CMgTi₂ (R-3m, #166), +1.8% shear deformation between [11-20] and [0001] / DFT (r2SCAN) / electronic DOS in a window of about ±0.2 eV centered on the Fermi energy: 0.499 states/eV per atom / mean Fermi speed: 3.019 10⁵ m/s / ΔE vs. the undeformed cell: -0.058 meV per atom / shear stress τ: 0.126 GPa
AlGaZn₂ (C2/m, #12), +2.4% (001) biaxial strain / DFT-PBEsol (remark: doubtful: the k-mesh, or the interpolation on it, may be too coarse) / electronic DOS in a window of about ±0.2 eV centered on the Fermi energy: 0.314 states/eV per atom / mean Fermi speed: 13.18 10⁵ m/s
Au₂CuSn₄ (R-3m, #166) / optPBE-vdW / electronic DOS in a window of about ±0.2 eV centered on the Fermi energy: 0.411 states/eV per atom
C₃Cr₂V₂ (C2/m, #12), +1.5% (001) biaxial strain / DFT-PBEsol / electronic DOS in a window of about ±0.2 eV centered on the Fermi energy: 0.671 states/eV per atom / ΔE vs. the undeformed cell: 6.266 meV per atom / average in-plane stress (tensile positive): 7.276 GPa
CSi₃Sn₆ (I-4m2, #119) / TM (remark: doubtful) / electronic DOS in a window of about ±0.2 eV centered on the Fermi energy: 0.191 states/eV per atom
B₂Ni₅ (Cmmm, #65) / DFT (r2SCAN) / electronic DOS in a window of about ±0.2 eV centered on the Fermi energy: 0.603 states/eV per atom / spin polarisation of the electronic states near the Fermi level: -24.36 % / maximum local spin moment: 0.803 μB
AlCCr₂ MAX phase / WC / electronic DOS in a window of about ±0.2 eV centered on the Fermi energy: 0.814 states/eV per atom
Ag₆GaZn (P-6m2, #187) / PBEsol+SOC (remark: doubtful: the k-mesh, or the interpolation on it, may be too coarse) / electronic DOS in a window of about ±0.2 eV centered on the Fermi energy: 0.295 states/eV per atom
Al, 5 GPa / AM05 / electronic DOS in a window of about ±0.2 eV centered on the Fermi energy: 0.372 states/eV per atom / mean Fermi speed: 14.61 10⁵ m/s
Hg₄S₃Se (Cmmm, #65), with the lattice vectors of Pb₄SeS₃ / mTASK / electronic DOS in a window of about ±0.2 eV centered on the Fermi energy: 0.574 states/eV per atom
Cu₅Pt (Cmmm, #65), 5 GPa / WC / electronic DOS in a window of about ±0.2 eV centered on the Fermi energy: 0.304 states/eV per atom
CoHfPd₂ (P4/mmm, #123) / SCAN+rVV10 / electronic DOS in a window of about ±0.2 eV centered on the Fermi energy: 0.356 states/eV per atom / mean Fermi speed: 3.259 10⁵ m/s / spin polarisation of the electronic states near the Fermi level: -87.05 % / maximum local spin moment: 1.227 μB
CuPd₂Ta (I4/mmm, #139) / WC / electronic DOS in a window of about ±0.2 eV centered on the Fermi energy: 0.505 states/eV per atom / mean Fermi speed: 2.814 10⁵ m/s
C₃La₂W₂ (C2/m, #12) / WC / electronic DOS in a window of about ±0.2 eV centered on the Fermi energy: 0.385 states/eV per atom
CLiRu₃ (Pm-3m, #221) / DFT (LDA) / electronic DOS in a window of about ±0.2 eV centered on the Fermi energy: 1.251 states/eV per atom
Ir₂Si₂Sr (I4/mmm, #139), +3% strain along [100], no Poisson relaxation / TASK / electronic DOS in a window of about ±0.2 eV centered on the Fermi energy: 0.221 states/eV per atom
As₂V (I4/mmm, #139) / hybrid DFT (HSE06) / electronic DOS in a window of about ±0.2 eV centered on the Fermi energy: 0.455 states/eV per atom / mean Fermi speed: 6.764 10⁵ m/s / GH: 77.66 GPa / E_VRH: 197.1 GPa / C11: 265.8 GPa / C12: 71.11 GPa
Pd₅SnTe₂ (I4/mmm, #139), +1% (001) biaxial strain / OFR2 / electronic DOS in a window of about ±0.2 eV centered on the Fermi energy: 0.421 states/eV per atom
AsCsCu (C2/m, #12), -0.5% (100) biaxial strain / DFT (r2SCAN) / electronic DOS in a window of about ±0.2 eV centered on the Fermi energy: 0.620 states/eV per atom
AuSbO2 (R-3m), on the lattice of InSbO2 / MS0 / electronic DOS in a window of about ±0.2 eV centered on the Fermi energy: 0.909 states/eV per atom / mean Fermi speed: 3.328 10⁵ m/s
Al₅CoCu₂NiRu (Amm2, #38) / hybrid DFT (HSE06) / electronic DOS in a window of about ±0.2 eV centered on the Fermi energy: 0.200 states/eV per atom / spin polarisation of the electronic states near the Fermi level: 9.38 % / maximum local spin moment: 1.376 μB
fluorite-type AmO₂ / DFT-PBEsol (remark: doubtful) / electronic DOS in a window of about ±0.2 eV centered on the Fermi energy: 0.965 states/eV per atom / mean Fermi speed: 1.906 10⁵ m/s / spin polarisation of the electronic states near the Fermi level: 100 %
ZrSeTe (P3m1) / optB88-vdW / electronic DOS in a window of about ±0.2 eV centered on the Fermi energy: 0.220 states/eV per atom
Ti4GaC2O (P-6m2) / DFT-PBEsol / electronic DOS in a window of about ±0.2 eV centered on the Fermi energy: 0.368 states/eV per atom / GH: 136.2 GPa / E_VRH: 328.7 GPa / C11: 388.9 GPa / C12: 90.02 GPa / C13: 92.36 GPa